Computed values

extra O atom at the dangling bond of a C atom bound to three Si atoms near the interface of SiO2 on the (0001) and (000-1) faces of 4H-SiC, 0.9 Å into the 4H-SiC from interface 2, the C face, (000-1), of 4H-SiC against SiO2; hybrid DFT (HSE06) (remark: one site in one model; this method missed its lab check); A_iso(17O) of the atom with the highest spin population, q = 0: -43.6 MHz
Si-site Ga near the a-SiO2/a-InGaZnO4 interface, 0.3 Å into the amorphous SiO2 from interface 2, at a site bonded to 4 O; hybrid DFT (HSE06) (remark: one site in one model; this method missed its lab check); A_iso(17O) of the atom with the highest spin population, q = 0: -60.3 MHz
O vacancy with 2 La in place of 2 Hf beside it near the interface of orthorhombic HfO2(100) on amorphous SiO2, 0.3 Å into the orthorhombic HfO2 from interface 1; hybrid DFT (HSE06) (remark: one site in one model; this method missed its lab check); A_iso(17O) of the atom with the highest spin population, q = +1: -38.6 MHz
O_i near the Al2SiO5/GaN(0001) interface, 3.1 Å into the amorphous Al2SiO5 from interface 2, the N face, (000-1), of GaN against Al2SiO5, bonded to 1 Al + 1 O at charge +1, bonded to 1 Al + 1 Si at charge -2; hybrid DFT (HSE06) (remark: one site in one model; the defect moves or rebonds away from this site; this method missed its lab check); A_iso(17O) of the atom with the highest spin population, q = -1: -45.0 MHz